Computed values

As measured, SrF2 (Fm-3m) has a = 5.8 Å (300 K) and a density of 4.24 g/cm³ (theoretical full density). HSE06 predicts that fluorite-type SrF<sub>2</sub> has a lattice constant a of 5.821 Å, a density of 4.231 g/cm³, a mean distance to the nearest neighbour of 2.520 Å and a mean distance from Sr to its 8 nearest neighbours of 2.520 Å.
HSEsol predicts that Mo<sub>5</sub>Ru<sub>3</sub> [P4/mmm] (using the Ta<sub>5</sub>Ru<sub>3</sub> cell parameters) has a calculated band gap of 0.0 eV.
PET-MAD-S 1.6 (machine-learned potential) predicts that β-MgAgSb [P4/nmm] (remark: without LO-TO splitting) has a highest zone-center phonon of 209 cm⁻¹.
r2SCAN predicts that MoNi<sub>2</sub>Al [P6<sub>3</sub>/mmc] (remark: doubtful) has a resistivity from phonons at 300 K (in the basal plane) of 207.6 μΩ cm, a resistivity from phonons at 300 K (along c) of 119.8 μΩ cm, an electron-phonon coupling constant λ of 0.658 and an electrons' mean free path at 300 K of 1.145 nm.
MACE-MPA-0 (machine-learned potential) predicts that KSeO<sub>4</sub> [P-1] has a volume of 18 Å³ per atom.
PBEsol gives Pt<sub>2</sub>CdCu [P4/mmm] a phonon-limited resistivity at 300 K of 4 μΩ cm.
r2SCAN predicts that FrScSe<sub>2</sub> [R-3m] (using the FrLuSe<sub>2</sub> cell parameters) has a mean distance to the nearest neighbour of 3.030 Å and a mean distance from the Sc site to its 6 nearest neighbours of 2.805 Å.
HSE06 predicts that MoW<sub>2</sub>AlN<sub>4</sub> [P3m1] has a calculated band gap of 0.0 eV.
EAM (force field) predicts that WPt5 [P-62m] (at 3 GPa) (remark: without LO-TO splitting) has a highest zone-center phonon of 154 cm⁻¹.
HSE06 predicts that CaLiYIn [F-43m] has an elastic constant C44 of 39.49 GPa, a Poisson's ratio (Hill average) of 0.203, a longitudinal speed of sound in a polycrystal of 4.526 km/s, a transverse speed of sound in a polycrystal of 2.762 km/s and an elastic Debye temperature of 302.1 K.
rev-vdW-DF2 gives ScTl<sub>2</sub>InCl<sub>6</sub> [R3] a hole mass (harmonic mean over directions) of 0.924 m_e.
r2SCAN gives IrPtNi<sub>2</sub>Si<sub>2</sub> [P4mm] a volume of 12 Å³ per atom.